Simulation summary

1. hexagonal Ba₃Mn₂ZrO₉ (P6₃/mmc): r2SCAN+U phonon cutoff frequency 781 cm^-1, DOS-weighted average phonon frequency ω_av 325 cm^-1, Debye temp. (from avg. phonon frequency) 624 K, width of the widest forbidden frequency range between phonon bands 27 cm^-1, vibrational energy at 0 K 60.5 meV/atom, specific heat capacity at constant volume c_V (T = 298 K) 0.393 J/(g K)
2. monoclinic TeO₂ (C2/c): r2SCAN+rVV10 phonon cutoff frequency 737 cm^-1, highest long-wavelength LO phonon frequency ω_LO 722 cm^-1, DOS-weighted average phonon frequency ω_av 349 cm^-1, Debye temp. (from avg. phonon frequency) 670 K, width of the widest forbidden frequency range between phonon bands 14 cm^-1, vibrational energy at 0 K 65.0 meV/atom [expt.: TeO2 (tetragonal, P41212): Debye temperature 250.5 K (293 K, from elastic constants, Hill average of measured single-crystal constants)]